First-principles data

With r²SCAN+rVV10, we obtain for a W dopant on a Cd site (W_Cd) in stannite Cu₂CdSiTe₄ (substituted fraction x = 1/4) (remark: doubtful: it includes the strain energy of another functional's geometry) an energy of substitution of 4.09 eV.
With r²SCAN+D3(BJ), we obtain for an As dopant on an O site (As_O) (site 3 of 3) in WAlO₄ [No. 12] (substituted fraction x = 1/24) (remark: doubtful: it includes the strain energy of another functional's geometry) an energy of substitution of 10.01 eV.
Calculations on a Ga dopant on a C site (Ga_C) in NaHCN₂ [No. 57] (substituted fraction x = 1/8) with r²SCAN yield an energy of substitution of 3.84 eV.
Calculations on an Au dopant on a Mo site (Au_Mo) in rocksaline MgMoN₂ (substituted fraction x = 1/8) with WC (remark: doubtful: it includes the strain energy of another functional's geometry) yield an energy of substitution of 9.23 eV.
With PET-MAD-S 1.6 (machine-learned potential), we obtain for Sn substituting for Ga in SrZn3Ga [I4mm] (1 in 5) an energy of substitution of 0.01 eV.
Calculations on a Ni dopant on a Mg site (Ni_Mg) in MgCN₂ [No. 166] (substituted fraction x = 1/16) with GGA-PBEsol yield an energy of substitution of 3.88 eV.
Calculations on an In dopant on an Au site (In_Au) (site 1 of 2) in La₂Au₃Ag [No. 69] (substituted fraction x = 1/18) with SG4 (remark: doubtful: it includes the strain energy of another functional's geometry) yield an energy of substitution of -0.07 eV.
With MACE-MPA-0 (machine-learned potential), we obtain for an In dopant on a Hg site (In_Hg) in CdHgZn₂Se₄ [No. 25] (substituted fraction x = 1/4) an energy of substitution of -0.41 eV.
Calculations on an Al dopant on a Zn site (Al_Zn) (site 2 of 2) in CdZn₂S₃ [No. 186] (substituted fraction x = 1/16) with GGA-PBEsol yield an energy of substitution of 0.75 eV.
Calculations on a P dopant on an O site (P_O) (site 1 of 4) in CsB₂TaO₆ [No. 31] (substituted fraction x = 1/24) with r²SCAN yield an energy of substitution of 6.68 eV.
Calculations on Li substituting for Ag in delafossite AgInO2 [R-3m] (1 in 7) with r²SCAN+rVV10 yield an energy of substitution of -2.21 eV.
Calculations on a Ga dopant on a Nb site (Ga_Nb) in alpha-NbPd₃ (substituted fraction x = 1/9) with r²SCAN yield an energy of substitution of -0.01 eV.
Calculations on a Cu dopant on an Ag site (Cu_Ag) in AgS₂ [No. 69] (substituted fraction x = 1/10) with SevenNet-l3i5 (machine-learned potential) (remark: doubtful: it includes the strain energy of another functional's geometry) yield an energy of substitution of -0.27 eV.
With r²SCAN, we obtain for an In dopant on a Hg site (In_Hg) in Cu₂HgGeS₂Se₂ [No. 42] (substituted fraction x = 1/4) an energy of substitution of -0.22 eV.
Calculations on an Ir dopant on a Co site (Ir_Co) in Ca₃ScCoO₆ [No. 167] (substituted fraction x = 1/4) with HSE06 (remark: doubtful: it includes the strain energy of another functional's geometry) yield an energy of substitution of 1.93 eV.
With HSE06, we obtain for Pb substituting for Mg in Ca2MgPt4Al3 [P-4m2] (1 in 4) an energy of substitution of 1.36 eV.
With HSE06, we obtain for an Ag dopant on a Mg site (Ag_Mg) in MgCd₂ZnTe₄ [No. 1] (substituted fraction x = 1/4) an energy of substitution of 2.55 eV.
With r²SCAN, we obtain for Se substituting for As (site 1 of 2) in MgHfAs2 [R3m] (1 in 32) an energy of substitution of -0.80 eV.
With BEEF-vdW, we obtain for a Nb dopant on a Ta site (Nb_Ta) in Ta₂V₃Ni [No. 166] (substituted fraction x = 1/8) (remark: doubtful: it includes the strain energy of another functional's geometry) an energy of substitution of 0.15 eV.
With GGA-PBEsol, we obtain for a Cd dopant on a Zn site (Cd_Zn) in Zn₂Sn₂As₃Sb [No. 5] (substituted fraction x = 1/8) an energy of substitution of 0.28 eV.
Calculations on a Ni dopant on a Si site (Ni_Si) in HfWSi [No. 62] (substituted fraction x = 1/8) with PET-OMat-S (machine-learned potential) yield an energy of substitution of 1.52 eV.
Calculations on a Sb dopant on a S site (Sb_S) in Na₂CoS₂ [No. 72] (substituted fraction x = 1/12) with r²SCAN (remark: doubtful) yield an energy of substitution of 2.75 eV.
With GGA-PBEsol, we obtain for a Ta dopant on a Hf site (Ta_Hf) in Ba₂HfSe₄ [No. 11] (substituted fraction x = 1/4) an energy of substitution of 2.28 eV.
Calculations on a Mn dopant on a Fe site (Mn_Fe) in δ-FeAl₃Si₂ [No. 60] (substituted fraction x = 1/4) with MS-B86bl yield an energy of substitution of 0.39 eV.
Calculations on an Al dopant on a Ge site (Al_Ge) in Cu₂FeGeSe₄ [No. 42] (substituted fraction x = 1/4) with r²SCAN yield an energy of substitution of -1.54 eV.
With HSE06, we obtain for a Lu dopant on a Sc site (Lu_Sc) in ScTi₃ [No. 194] (substituted fraction x = 1/6) an energy of substitution of 0.43 eV.
With BEEF-vdW, we obtain for Cl substituting for Se (site 5 of 7) in Hf2Ta2Se7Te [Pm] (1 in 14) an energy of substitution of -0.51 eV.
With GGA-PBEsol, we obtain for Te substituting for Sb in Cs2AuSb [Cmcm] (1 in 8) an energy of substitution of -0.11 eV.
With SG4, we obtain for an In dopant on a Na site (In_Na) (6-fold site) in Na₂AuSn₃ [No. 194] (substituted fraction x = 1/8) an energy of substitution of 0.73 eV.
With vdW-DF3-opt2, we obtain for an In dopant on a B site (In_B) in NaBTiO₄ [No. 82] (substituted fraction x = 1/5) (remark: doubtful: it includes the strain energy of another functional's geometry) an energy of substitution of 3.32 eV.
Calculations on a Fe dopant on a Rh site (Fe_Rh) (site 1 of 2) in NbRh [No. 51] (substituted fraction x = 1/12) with GGA-PBEsol yield an energy of substitution of 1.13 eV.
Calculations on a Ga dopant on a Pd site (Ga_Pd) in Pd₃In₇ [No. 229] (substituted fraction x = 1/12) with GGA-PBEsol (remark: doubtful) yield an energy of substitution of 1.75 eV.